Computed values

Calculations on LaRuPtGe2 (P4/nmm, tetragonal) with r²SCAN yield a density of states at the Fermi level of 0.42 per eV per atom.
Calculations on Ta4Nb2In3C3 (C2/c, monoclinic) with r²SCAN yield a density of states at the Fermi level of 0.41 per eV per atom.
With r²SCAN, we obtain for Y2RhPt3Si4 (P-4m2, tetragonal) a density of states at the Fermi level of 0.43 per eV per atom.
With r2SCAN+rVV10, we obtain for Sc3ZrSb4 (Cmmm) a density of states at the Fermi level of 0.30 per eV per atom.
Calculations on SrMgZrPt2 (I-4m2, tetragonal) with r²SCAN yield a density of states at the Fermi level of 0.75 per eV per atom.
With r²SCAN, we obtain for Sc5Mg4Pd2 (Pbam) a density of states at the Fermi level of 0.90 per eV per atom.
Calculations on CaHf2P3 (P-3m1) with r²SCAN yield a density of states at the Fermi level of 0.23 per eV per atom.
Calculations on Ag9Zn2Sn (P4/mmm) with r²SCAN yield a density of states at the Fermi level of 0.24 per eV per atom.
Calculations on La2PdGa3Ge4 (P-4m2, tetragonal) with r²SCAN yield a density of states at the Fermi level of 0.29 per eV per atom.
With r²SCAN, we obtain for Y3Al3Ge2 (Cmcm, orthorhombic) a density of states at the Fermi level of 0.39 per eV per atom.
With r²SCAN, we obtain for CoMn2Se4 (C2/m, monoclinic) a density of states at the Fermi level of 0.37 per eV per atom.
With r²SCAN, we obtain for Ti2NiZn2 (P4/nmm) a density of states at the Fermi level of 0.54 per eV per atom.
With r²SCAN, we obtain for Ca6Cu2Al (Immm, orthorhombic) a density of states at the Fermi level of 0.69 per eV per atom.
With r²SCAN, we obtain for Zr5Co2Bi (I4/mcm) a density of states at the Fermi level of 0.97 per eV per atom.
With r²SCAN, we obtain for Hf4AlGe7 (I-4m2, tetragonal) a density of states at the Fermi level of 0.20 per eV per atom.
Calculations on Sc3NiCu2Zn3 (P-62m) with r²SCAN yield a density of states at the Fermi level of 0.76 per eV per atom.